Relaxed structures from a DFT study of the reaction O-ZnMe* + H → O-Zn* + CH4 (ligand's removal by a hydrogen atom; following O-H* + ZnMe2 → O-ZnMe* + CH4; the grafted Zn is bonded to one O of the surface) on α-cristobalite SiO2(101) with 4.9 single silanols per nm²

They can include metastable forms and reference structures, such as a clean host or a free molecule. Learned potentials proposed many of the starting structures, and made any amorphous part.

A slab (CH19O64Si32Zn, net moment 1 μB), relaxed in r2SCAN+rVV10 with the first 40 atoms held:
117
Lattice="12.8567 0 0 -2.0524 12.6918 0 0 0 25" pbc="T T F"
H 7.08 2.814 6
H 3.353 5.987 6
H -0.375 9.16 6
H 8.755 12.333 6
H 1.73 0.184 6.474
H 10.859 3.357 6.474
H 7.132 6.53 6.474
H 3.405 9.703 6.474
O 5.86 1.102 7.332
O 2.133 4.275 7.332
O 11.262 7.448 7.332
O 7.535 10.621 7.332
Si 6.589 2.542 7.355
Si 2.862 5.715 7.355
Si -0.866 8.888 7.355
Si 8.264 12.061 7.355
Si 2.254 0.294 7.843
O 9.266 0.518 7.774
Si 11.383 3.467 7.843
O 5.539 3.691 7.774
Si 7.656 6.64 7.843
O 1.812 6.864 7.774
Si 3.929 9.813 7.843
O 10.942 10.037 7.774
O 0 2.816 7.898
O 9.129 5.989 7.898
O 5.402 9.162 7.898
O 1.675 12.335 7.898
Si 5.232 0.017 8.345
O 2.383 1.84 8.29
Si 1.505 3.19 8.345
O 11.512 5.013 8.29
Si 10.634 6.363 8.345
O 7.785 8.186 8.29
Si 6.907 9.536 8.345
O 4.058 11.358 8.29
O 7.806 2.577 8.414
O 4.078 5.75 8.414
O 0.351 8.923 8.414
O 9.48 12.096 8.414
Si 9.106 1.72 8.851
O 10.407 2.676 8.864
Si 5.376 4.889 8.854
O 6.678 5.847 8.864
Si 1.651 8.068 8.859
O 2.956 9.019 8.862
Si 10.779 11.238 8.853
O -0.776 12.194 8.863
O 5.271 0.663 9.817
O 1.522 3.831 9.825
O 10.65 7.003 9.825
O 6.91 10.172 9.829
O 5.182 4.296 10.344
O 10.571 10.667 10.349
O 8.922 1.148 10.352
O 1.468 7.53 10.373
Si 4.554 0.41 11.234
O 0.036 2.197 11.247
O 9.154 5.371 11.239
O 1.723 11.688 11.191
Si 0.846 3.601 11.267
Si 9.962 6.776 11.26
O 5.455 8.532 11.279
Si 6.24 9.948 11.276
O 3.539 1.631 11.527
O -0.15 4.829 11.595
O 8.957 7.999 11.585
O 5.231 11.166 11.61
Si 9.387 1.381 11.885
Si 5.631 4.508 11.887
Si 1.91 7.761 11.919
Si 11.06 10.884 11.88
O -0.331 10.272 12.113
O 10.848 0.768 12.167
O 9.498 2.95 12.246
O 7.111 3.921 12.153
O 5.731 6.079 12.235
O 3.375 7.141 12.197
O -1.687 12.454 12.244
O 2.023 9.316 12.327
O 5.707 0.448 12.376
Si 12.4 1.142 12.383
O 2 3.596 12.401
Si 8.654 4.32 12.376
O 11.113 6.783 12.397
Si 4.936 7.471 12.398
O 7.407 9.982 12.399
Si 1.203 10.72 12.407
Si 3.317 2.705 12.722
Si -0.405 5.943 12.745
Si 8.731 9.115 12.738
Si 4.991 12.316 12.722
O 8.319 0.606 12.829
O 4.583 3.711 12.83
O 0.844 6.965 12.848
O 10.001 10.108 12.836
O -0.212 1.812 13.849
O 8.889 4.999 13.84
O 1.431 11.498 13.781
O 5.211 8.094 13.878
H 3.194 0.94 14.073
O 2.998 1.891 14.095
H 0.698 1.769 14.175
H 9.796 4.955 14.174
O -0.748 5.211 14.16
H 6.136 8.113 14.162
O 8.374 8.383 14.152
O 4.653 11.633 14.18
H -0.354 4.347 14.325
H 8.763 7.517 14.317
H 5.353 11.148 14.626
H 3.331 8.851 14.978
H 1.494 8.914 15.234
Zn 2.552 11.292 15.231
C 2.491 9.088 15.622
H 2.981 11.739 16.616
H 2.634 8.979 16.687

A slab (H15O64Si32Zn, net moment 1 μB), relaxed in r2SCAN+rVV10 with the first 40 atoms held:
112
Lattice="12.8567 0 0 -2.0524 12.6918 0 0 0 25" pbc="T T F"
H 7.08 2.814 6
H 3.353 5.987 6
H -0.375 9.16 6
H 8.755 12.333 6
H 1.73 0.184 6.474
H 10.859 3.357 6.474
H 7.132 6.53 6.474
H 3.405 9.703 6.474
O 5.86 1.102 7.332
O 2.133 4.275 7.332
O 11.262 7.448 7.332
O 7.535 10.621 7.332
Si 6.589 2.542 7.355
Si 2.862 5.715 7.355
Si -0.866 8.888 7.355
Si 8.264 12.061 7.355
Si 2.254 0.294 7.843
O 9.266 0.518 7.774
Si 11.383 3.467 7.843
O 5.539 3.691 7.774
Si 7.656 6.64 7.843
O 1.812 6.864 7.774
Si 3.929 9.813 7.843
O 10.942 10.037 7.774
O 0 2.816 7.898
O 9.129 5.989 7.898
O 5.402 9.162 7.898
O 1.675 12.335 7.898
Si 5.232 0.017 8.345
O 2.383 1.84 8.29
Si 1.505 3.19 8.345
O 11.512 5.013 8.29
Si 10.634 6.363 8.345
O 7.785 8.186 8.29
Si 6.907 9.536 8.345
O 4.058 11.358 8.29
O 7.806 2.577 8.414
O 4.078 5.75 8.414
O 0.351 8.923 8.414
O 9.48 12.096 8.414
Si 9.103 1.719 8.848
O 10.409 2.67 8.867
Si 5.38 4.894 8.853
O 6.682 5.849 8.863
Si 1.65 8.067 8.857
O 2.955 9.018 8.861
Si 10.777 11.236 8.853
O -0.779 12.194 8.865
O 5.25 0.648 9.831
O 1.52 3.796 9.843
O 10.663 7.005 9.823
O 6.947 10.186 9.818
O 8.882 1.141 10.341
O 10.553 10.655 10.342
O 5.207 4.337 10.361
O 1.464 7.503 10.359
O 9.261 5.298 11.232
O 5.492 8.497 11.201
Si 6.273 9.913 11.249
O 1.723 11.689 11.249
Si 4.565 0.4 11.271
O 0.077 2.166 11.33
Si 0.883 3.573 11.304
Si 10.004 6.737 11.264
O 3.586 1.64 11.61
O -0.12 4.795 11.633
O 8.956 7.916 11.608
O 5.241 11.11 11.584
Si 9.383 1.321 11.867
Si 5.696 4.549 11.892
Si 1.943 7.74 11.893
Si 11.068 10.82 11.869
O -0.322 10.199 12.043
O 10.844 0.667 12.061
O 7.169 3.939 12.133
O 3.415 7.111 12.124
O 9.523 2.875 12.276
O 5.798 6.113 12.286
O 2.062 9.294 12.28
O -1.693 12.385 12.279
O 5.745 0.409 12.396
Si 12.378 1.064 12.37
O 2.046 3.58 12.428
Si 8.723 4.276 12.376
O 11.162 6.776 12.392
Si 4.958 7.489 12.361
O 7.426 9.931 12.382
Si 1.193 10.667 12.423
Si 8.738 9.054 12.744
Si 5.018 12.237 12.716
O 8.339 0.537 12.829
Si 3.4 2.755 12.774
O 4.656 3.762 12.842
Si -0.36 5.938 12.758
O 0.904 6.935 12.844
O 10.018 10.035 12.828
O -0.28 1.741 13.848
O 8.962 4.961 13.836
O 5.178 8.23 13.802
O 1.317 11.346 13.845
O 3.279 2.058 14.238
H 9.875 4.943 14.158
O -0.721 5.243 14.189
H 6.078 8.178 14.157
O 8.371 8.348 14.166
H 4.86 10.543 14.193
O 4.704 11.498 14.151
H 8.743 7.476 14.338
H 2.48 1.54 14.381
H -0.19 4.488 14.458
H 12.247 1.241 14.599
Zn 2.57 12.121 14.973

A slab (H15O64Si32Zn, net moment 1 μB), relaxed in r2SCAN+rVV10 with the first 40 atoms held:
112
Lattice="12.8567 0 0 -2.0524 12.6918 0 0 0 25" pbc="T T F"
H 7.08 2.814 6
H 3.353 5.987 6
H -0.375 9.16 6
H 8.755 12.333 6
H 1.73 0.184 6.474
H 10.859 3.357 6.474
H 7.132 6.53 6.474
H 3.405 9.703 6.474
O 5.86 1.102 7.332
O 2.133 4.275 7.332
O 11.262 7.448 7.332
O 7.535 10.621 7.332
Si 6.589 2.542 7.355
Si 2.862 5.715 7.355
Si -0.866 8.888 7.355
Si 8.264 12.061 7.355
Si 2.254 0.294 7.843
O 9.266 0.518 7.774
Si 11.383 3.467 7.843
O 5.539 3.691 7.774
Si 7.656 6.64 7.843
O 1.812 6.864 7.774
Si 3.929 9.813 7.843
O 10.942 10.037 7.774
O 0 2.816 7.898
O 9.129 5.989 7.898
O 5.402 9.162 7.898
O 1.675 12.335 7.898
Si 5.232 0.017 8.345
O 2.383 1.84 8.29
Si 1.505 3.19 8.345
O 11.512 5.013 8.29
Si 10.634 6.363 8.345
O 7.785 8.186 8.29
Si 6.907 9.536 8.345
O 4.058 11.358 8.29
O 7.806 2.577 8.414
O 4.078 5.75 8.414
O 0.351 8.923 8.414
O 9.48 12.096 8.414
Si 9.107 1.721 8.85
O 10.408 2.676 8.864
Si 5.376 4.892 8.857
O 6.679 5.847 8.865
Si 1.645 8.066 8.853
O 2.957 9.011 8.865
Si 10.781 11.238 8.852
O -0.775 12.195 8.862
O 5.284 0.648 9.825
O 1.543 3.832 9.823
O 10.651 7.005 9.823
O 6.926 10.132 9.847
O 1.396 7.513 10.349
O 10.582 10.672 10.348
O 8.925 1.155 10.354
O 5.176 4.334 10.363
Si 4.589 0.359 11.248
O 0.077 2.159 11.21
O 9.173 5.355 11.227
O 1.783 11.626 11.189
Si 0.873 3.569 11.26
Si 9.981 6.761 11.265
O 5.474 8.505 11.332
Si 6.294 9.902 11.311
O 3.561 1.564 11.562
O -0.143 4.774 11.6
O 8.978 7.975 11.615
O 5.291 11.132 11.631
Si 9.414 1.384 11.881
Si 5.632 4.5 11.91
Si 1.893 7.692 11.879
Si 11.091 10.878 11.874
O 3.358 7.026 12.021
O 10.877 0.766 12.139
O 7.119 3.92 12.134
O -0.301 10.25 12.079
O 9.512 2.949 12.26
O 2.046 9.238 12.317
O -1.646 12.446 12.252
O 5.747 0.397 12.39
Si 12.431 1.128 12.363
O 2.027 3.551 12.395
Si 8.661 4.318 12.369
O 5.706 6.054 12.358
O 11.142 6.744 12.388
Si 4.872 7.437 12.388
O 7.449 9.924 12.44
Si 1.237 10.655 12.395
Si 3.335 2.658 12.735
Si 5.049 12.293 12.722
O 8.358 0.602 12.832
O 4.604 3.659 12.838
Si -0.395 5.887 12.751
O 0.868 6.894 12.847
Si 8.799 9.085 12.789
O 10.034 10.124 12.833
O -0.196 1.831 13.818
O 8.859 5.014 13.83
O 4.996 8.17 13.84
O 1.5 11.402 13.785
H 3.237 0.927 14.14
O 3.01 1.87 14.123
H 0.705 1.769 14.167
H 9.764 5.026 14.172
O -0.738 5.146 14.16
O 8.661 8.378 14.236
O 4.766 11.596 14.2
H -0.426 4.24 14.268
H 8.547 7.422 14.255
H 5.46 11.011 14.53
H 4.858 7.641 14.628
Zn 2.823 10.816 14.978

A slab (H15O64Si32Zn, net moment 1 μB), relaxed in r2SCAN+rVV10 with the first 40 atoms held:
112
Lattice="12.8567 0 0 -2.0524 12.6918 0 0 0 25" pbc="T T F"
H 7.08 2.814 6
H 3.353 5.987 6
H -0.375 9.16 6
H 8.755 12.333 6
H 1.73 0.184 6.474
H 10.859 3.357 6.474
H 7.132 6.53 6.474
H 3.405 9.703 6.474
O 5.86 1.102 7.332
O 2.133 4.275 7.332
O 11.262 7.448 7.332
O 7.535 10.621 7.332
Si 6.589 2.542 7.355
Si 2.862 5.715 7.355
Si -0.866 8.888 7.355
Si 8.264 12.061 7.355
Si 2.254 0.294 7.843
O 9.266 0.518 7.774
Si 11.383 3.467 7.843
O 5.539 3.691 7.774
Si 7.656 6.64 7.843
O 1.812 6.864 7.774
Si 3.929 9.813 7.843
O 10.942 10.037 7.774
O 0 2.816 7.898
O 9.129 5.989 7.898
O 5.402 9.162 7.898
O 1.675 12.335 7.898
Si 5.232 0.017 8.345
O 2.383 1.84 8.29
Si 1.505 3.19 8.345
O 11.512 5.013 8.29
Si 10.634 6.363 8.345
O 7.785 8.186 8.29
Si 6.907 9.536 8.345
O 4.058 11.358 8.29
O 7.806 2.577 8.414
O 4.078 5.75 8.414
O 0.351 8.923 8.414
O 9.48 12.096 8.414
Si 9.106 1.721 8.849
O 10.407 2.676 8.864
Si 5.376 4.89 8.856
O 6.679 5.847 8.864
Si 1.65 8.068 8.859
O 2.956 9.017 8.862
Si 10.779 11.238 8.853
O -0.776 12.193 8.863
O 5.275 0.655 9.821
O 1.525 3.828 9.827
O 10.648 7.004 9.824
O 6.915 10.165 9.832
O 8.924 1.145 10.348
O 10.564 10.666 10.347
O 5.183 4.309 10.352
O 1.456 7.529 10.37
Si 4.556 0.392 11.236
O 0.047 2.182 11.241
O 9.155 5.367 11.235
O 1.727 11.67 11.183
Si 0.853 3.589 11.269
Si 9.963 6.771 11.26
O 5.462 8.516 11.278
Si 6.248 9.929 11.277
O 3.545 1.613 11.535
O -0.149 4.811 11.601
O 8.959 7.992 11.591
O 5.238 11.15 11.608
Si 9.396 1.381 11.878
Si 5.633 4.508 11.897
Si 1.906 7.746 11.915
Si 11.059 10.875 11.877
O -0.333 10.255 12.093
O 10.855 0.763 12.16
O 9.504 2.948 12.24
O 7.114 3.92 12.154
O 3.373 7.122 12.164
O -1.68 12.444 12.247
O 5.729 6.075 12.273
O 2.025 9.301 12.331
O 5.709 0.422 12.384
Si 12.408 1.132 12.38
O 2.007 3.578 12.404
Si 8.658 4.318 12.374
O 11.117 6.772 12.394
Si 4.925 7.467 12.405
O 7.407 9.97 12.407
Si 1.197 10.704 12.399
Si 3.324 2.689 12.729
Si -0.405 5.929 12.748
Si 8.735 9.106 12.748
Si 5.008 12.309 12.707
O 8.326 0.606 12.82
O 4.589 3.695 12.831
O 0.847 6.945 12.844
O 10.001 10.104 12.836
O -0.209 1.805 13.846
O 8.898 4.993 13.838
O 1.437 11.479 13.778
O 5.158 8.121 13.877
H 3.213 0.925 14.092
O 3.011 1.876 14.104
H 0.697 1.753 14.18
H 9.806 4.953 14.168
O -0.757 5.199 14.161
H 6.066 8.095 14.207
O 8.387 8.38 14.164
O 4.71 11.615 14.183
H -0.357 4.341 14.334
H 8.783 7.52 14.337
H 5.391 11.029 14.533
Zn 2.74 10.972 15.031
